Calculated properties

Si(100)-(2×1) surface with one OH and one H per dimer and all OH groups aligned on one side of the row, reaction O-H* + MoOCl4 → O-MoOCl3* + HCl, 1.18 nm² of surface per supercell / HSE06-D3(BJ)//r2SCAN+rVV10 (remark: not checked against measurements; other bonds change too) / adsorbed-product state energy with respect to the isolated reactants: -3.09 eV / ΔE, separated reactants → separated products: -2.76 eV / energy required to desorb the gaseous product: 0.32 eV
amorphous HfO2 carrying chemisorbed O-MoH(C5H5)2* (from MoCp2H2 + O-H*, H2 eliminated), 6.7 OH per nm², reaction MoH(C5H5)2* + H2 → MoH2(C5H5)2* + H* (with that H on an atom that held the fragment), 1.19 nm² of surface per supercell / rev-vdW-DF2//r2SCAN+rVV10 (remark: not checked against measurements; a product has no bond to the surface, and might desorb; one patch of a glass that a learned potential made; other bonds change too) / adsorbed-product state energy with respect to the isolated reactants: -0.93 eV
bare Ru(10-10), reaction MoOCl4 → MoCl4* + O*, 0.92 nm² cell / optB88-vdW//r2SCAN+rVV10 (remark: not checked against measurements; its electronic state is in doubt; r2SCAN+rVV10's magnetism here may be an artefact) / E(adsorbed products) − E(separated reactants), with the surface annealed: -6.10 eV
amorphous Al2O3 surface bearing 7.2 OH groups per nm², reaction O-H* + MoCl5 → O-MoCl4* + HCl at a full inhibitor layer of FC6H4NH2 (bound by FC6H4NH2 + OH* → C6H5NF* + H2O; 3.6 per nm²), 1.11 nm² of surface per supercell / rev-vdW-DF2//r2SCAN+rVV10 (remark: not checked against measurements; one patch of a glass that a learned potential made; the slab has a lower form) / ΔE, separated reactants → separated products: 0.20 eV
bare W(110) slab, reaction Si(OH)(OtBu)3 → Si(OtBu)3* + OH* (Si(OH)(OtBu)3 = tris(tert-butoxy)(hydroxy)silane) at a full inhibitor layer of aniline (bound by aniline → C6H6N* + ½ H2; 2.7 per nm²), less one molecule per cell,, 1.48 nm² of surface per supercell / rev-vdW-DF2//r2SCAN+rVV10 (remark: not checked against measurements) / adsorbed-product state energy with respect to the isolated reactants: 0.20 eV
bare Si-Co-Si-terminated CoSi2(111) surface, reaction C4H9S* → C4H8 + SH* at a full inhibitor layer of butanethiol (bound by BuSH → C4H9S* + H*; 3.6 per nm²), 1.10 nm² of surface per supercell / optB88-vdW//r2SCAN+rVV10 (remark: r2SCAN+rVV10 missed its lab check on layers' densities and losses) / reaction energy before product desorption: 0.36 eV / reaction energy to the separated products: 1.44 eV / energy required to desorb the gaseous product: 1.08 eV
O-terminated TiN(111) with 1 ML O on the sites of the next N layer and H on 1/3 of the O atoms, reaction O-H* + Ru(acac)2(CO)2 → O-Ru(acac)(CO)2* + Hacac (Ru(acac)2(CO)2 = bis(acetylacetonato)dicarbonylruthenium), 1.62 nm² of surface per supercell / r2SCAN+rVV10 (remark: not checked against measurements) / ΔE, separated reactants → separated products: -0.44 eV / reaction energy from the separated reactants to the separated products, with the surface annealed: -0.66 eV
bare Cu(100) slab, reaction HfCl4 → HfCl3* + Cl* at a full inhibitor layer of butanethiol (bound by BuSH → C4H9S* + ½ H2; 5.9 per nm²), 1.01 nm² of surface per supercell / r2SCAN+rVV10 (remark: not checked against measurements; includes a rearrangement of the surface; the inhibitors move aside, over an unknown barrier) / adsorbed-product state energy with respect to the isolated reactants: 0.97 eV
(101) face of α-cristobalite (SiO2) bearing 4.9 chlorine atoms per square nanometer, reaction MoCl5 → MoCl4(Cl)* + Cl* (in which the surface's Si-Cl bond parts, with what it took from the surface in brackets), 1.63 nm² of surface per supercell / HSE06-D3(BJ)//r2SCAN+rVV10 with a CCSD(T) cluster correction (remark: not checked against measurements) / adsorbed-product state energy with respect to the isolated reactants: -0.51 eV
bare Pt(111) slab, reaction MoO2(acac)2 → MoO(acac)2* + O* (MoO2(acac)2 = bis(acetylacetonato)dioxomolybdenum), 1.67 nm² of surface per supercell / RPBE//r2SCAN+rVV10 (remark: not checked against measurements; its electronic state is in doubt) / adsorbed-product state energy with respect to the isolated reactants: 1.83 eV
bare Mo(110), reaction [O]* + MoO2Cl2 → Cl* + [O]MoO2Cl* at a full inhibitor layer of CF3COOH (bound by CF3COOH → C2OF3* + O* + ½ H2; 3.9 per nm²), 1.54 nm² cell / r2SCAN+rVV10 (remark: not checked against measurements; what leaves is a radical) / ΔE, separated reactants → separated products: 3.56 eV
β-Si3N4(0001) slab with surface densities of 6.0 nm⁻² for Cl and 6.0 nm⁻² for NH, reaction N-H* + HfCl4 → N-HfCl3* + HCl, 1.50 nm² of surface per supercell / rev-vdW-DF2//r2SCAN+rVV10 (remark: not checked against measurements) / adsorbed-product state energy with respect to the isolated reactants: 1.78 eV / ΔE, separated reactants → separated products: 1.93 eV / energy required to desorb the gaseous product: 0.15 eV